Calculated properties

Hf4FeZn (P4/mmm); rVV10+SOC; density of states within about 0.4 eV of the Fermi level: 0.812 states/eV per atom